Calculated properties

Calculations on Hf2Ru6C (Fm-3m) with GGA-PBEsol yield a lowest optical phonon at the zone centre (negative if imaginary) of 98.39 cm⁻¹, an electron-phonon coupling constant λ of 0.511 and an electrons' mean free path at 300 K of 5.018 nm. Calculations on VFe4Pd (F-43m) with MACE-MPA-0 (machine-learned potential) yield a lowest optical phonon at the zone centre (negative if imaginary) of 141.4 cm⁻¹. Calculations on Ga2AlTe3 (C2/m) ([010] axis strained by +2.4%, remaining dimensions unchanged) with PET-OMat-S+D3(BJ) (machine-learned potential) yield a lowest optical phonon at the zone centre (negative if imaginary) of 37.93 cm⁻¹. Calculations on Sc4Zn3Al (R-3m) with PET-MAD-S 1.6 (machine-learned potential) yield a lowest optical phonon at the zone centre (negative if imaginary) of 95.59 cm⁻¹. Calculations on MgAg2SiS4 (I-4) with GGA-PBEsol yield a lowest optical phonon at the zone centre (negative if imaginary) of 30.84 cm⁻¹, a mean electronic relative permittivity of 6.136, a mean lattice thermal conductivity at 300 K of 0.848 W/(m K), a lattice thermal conductivity across the c axis at 300 K of 0.875 W/(m K), a lattice thermal conductivity along the c axis at 300 K of 0.794 W/(m K) and a mean lattice thermal conductivity at 300 K with a single isotope of each element of 0.850 W/(m K). Calculations on Zn3HgS4 (Cmmm) with PET-OMat-S (machine-learned potential) yield a lowest optical phonon at the zone centre (negative if imaginary) of -133.7 cm⁻¹. With PET-MAD-S 1.6 (machine-learned potential), we obtain for Ba3MgAg2 (P4/mmm) a lowest optical phonon at the zone centre (negative if imaginary) of 44.79 cm⁻¹. With CHGNet 0.3.0 (machine-learned potential), we obtain for MoB3 (molybdenum triboride) (R-3m) (biaxially strained by +2.4% in the (0001) plane) a lowest optical phonon at the zone centre (negative if imaginary) of 120.2 cm⁻¹.